Within GGA-PBEsol, NbO<sub>6</sub>Sr<sub>2</sub>V [C2/m, No. 12] (magnetic moments reversed on every other (010) plane) is found to have a mean atomic volume of 12 A^3/atom.
ordered In<sub>0.25</sub>Ga<sub>0.25</sub>Al<sub>0.5</sub>Sb [P222, No. 16] (shear strain of +2.25% between the [010] and [100] directions) was studied in PET-MAD-S 1.6 (machine-learned potential), where its strain energy equals 0.851 meV atom⁻¹ and its tangential stress equals 0.506 GPa.
Within HSE, CoPd2PtTe6 [R-3] (at 1 GPa) is found to have a mean density of states in a window of roughly ±0.2 eV centred on E<sub>F</sub> of 0.337 states/eV per atom.
Within mBEEF, InTiTe2 [P4/mmm] is found to have a total magnetic moment per atom of 0.5 μ_B/atom.
Within r²SCAN, HfZr2Pt2NiAl3 [Imm2] is found to have a formation energy per atom of -1.0 eV atom⁻¹.
β-BMo ((100) plane strained biaxially by +1%, remaining dimensions unchanged) was studied in HSE, where its computed bandgap equals 0.0 eV. When unstrained BMo (β, Cmcm) is measured, the band gap is 0 eV (metallic, no gap).
LaPt<sub>2</sub>Sn<sub>2</sub> [P4/nmm, No. 129] was studied in r²SCAN, where its formation energy per atom equals -1.0 eV atom⁻¹.
Ni<sub>6</sub>SiTi [P4/mmm, No. 123] was studied in rMS-RPBEl, where its mean atomic volume equals 11 A^3/atom.
Within CHGNet 0.3.0 (machine-learned potential), wurtzite AlP [P63mc] (-1.5% biaxial strain in the (0001) plane) is found to have a mean atomic volume of 21 A^3/atom.
Au<sub>4</sub>GaMg<sub>3</sub> [P4/mmm, No. 123] was studied in HSE, where its mean density of states in a window of roughly ±0.2 eV centred on E<sub>F</sub> equals 0.259 states/eV per atom.
Within GGA-PBEsol, Ag<sub>4</sub>Ga [I-42m, No. 121] is found to have a computed bandgap of 0.0 eV.
SnTa [I4/mmm, No. 139] (at the lattice parameters of VSn) was studied in GGA-PBEsol, where its mean density of states in a window of roughly ±0.2 eV centred on E<sub>F</sub> equals 0.793 states/eV per atom and its avg. Fermi velocity v<sub>F</sub> equals 3.964 10⁵ m/s.
Within AM05, B<sub>4</sub>PtV<sub>3</sub> [Pmmm, No. 47] is found to have a computed bandgap of 0.0 eV.
ordered Mg<sub>0.5</sub>Zn<sub>0.5</sub>In<sub>2</sub>O<sub>4</sub> [Amm2, No. 38] was studied in MACE-MPA-0+D3(BJ) (machine-learned potential), where its formation energy per atom equals -1.8 eV atom⁻¹.
Ge<sub>4</sub>NiPt<sub>7</sub> [C2/m, No. 12] was studied in SevenNet-l3i5 (machine-learned potential) (remark: without LO-TO splitting), where its highest-frequency Γ mode without LO–TO splitting equals 219 cm-1.
Within GGA-PBEsol, CrSn<sub>2</sub> [Fddd, No. 70] is found to have a mean density of states in a window of roughly ±0.4 eV centred on E<sub>F</sub> of 0.828 states/eV per atom.